Formula; Space group; Method; Result; measured
ordered K0.5Na0.5BeN; No. 41; DFT-PBE; "density 2.19 g cm⁻³; formation energy ΔE_cp relative to the most competing phases 70 meV atom⁻¹; energy of cohesion 3.87 eV atom⁻¹"; -
Pt4SbTe3Cl; No. 166; DFT-r2SCAN; "density 8.70 g cm⁻³; formation energy ΔE_cp relative to the most competing phases 35 meV atom⁻¹; energy of cohesion 4.15 eV atom⁻¹; total DOS at the Fermi energy 0.50 per eV per atom"; -
Pt5SiSb; No. 123; DFT-r2SCAN; "density 16.55 g cm⁻³; energy of cohesion 5.53 eV atom⁻¹; total DOS at the Fermi energy 0.43 per eV per atom"; -
ordered K0.5Na0.5AsTeO6; No. 147; r2SCAN+rVV10; "density 4.60 g cm⁻³; formation energy ΔE_cp relative to the most competing phases 0 meV atom⁻¹; energy of cohesion 4.08 eV atom⁻¹"; -
Ag2HgSnSe4; Pc; r2SCAN+rVV10; "density 6.39 g cm⁻³; formation energy ΔE_cp relative to the most competing phases 12 meV atom⁻¹; energy of cohesion 2.94 eV atom⁻¹"; Ag2HgSnSe4 (orthorhombic, Pmn21): density 6.523 g/cm³ (calculated from X-ray data)
PdBi; P213; DFT-r2SCAN; "density 12.12 g cm⁻³; formation energy ΔE_cp relative to the most competing phases 167 meV atom⁻¹; energy of cohesion 3.32 eV atom⁻¹; total DOS at the Fermi energy 0.25 per eV per atom"; PdBi (sobolevskite, P63/mmc): density 11.88 g/cm³ (X-ray density)
K4PdP2S8; P-1; r2SCAN+rVV10; "density 2.54 g cm⁻³; formation energy ΔE_cp relative to the most competing phases -18 meV atom⁻¹; energy of cohesion 3.65 eV atom⁻¹"; -
manganese(III) oxide (Mn2O3); No. 44; r2SCAN+U; "density 4.82 g cm⁻³; formation energy ΔE_cp relative to the most competing phases 82 meV atom⁻¹; total DOS at the Fermi energy 0.08 per eV per atom"; Mn2O3 (cubic, Ia-3): density 4.81 g/cm³ (specific gravity)
CaAuSb; No. 216; DFT-HSE06; density 7.67 g cm⁻³; -
Li2IrSi3; No. 194; DFT-r2SCAN; "density 5.70 g cm⁻³; energy of cohesion 4.56 eV atom⁻¹; total DOS at the Fermi energy 0.24 per eV per atom"; -
RbCeHgSe3; Cmcm; r2SCAN+rVV10; "density 5.95 g cm⁻³; formation energy ΔE_cp relative to the most competing phases -11 meV atom⁻¹; energy of cohesion 3.78 eV atom⁻¹"; -
LiCu2Al; No. 225; DFT-r2SCAN; "density 5.39 g cm⁻³; formation energy ΔE_cp relative to the most competing phases -12 meV atom⁻¹; energy of cohesion 3.45 eV atom⁻¹; total DOS at the Fermi energy 0.27 per eV per atom"; -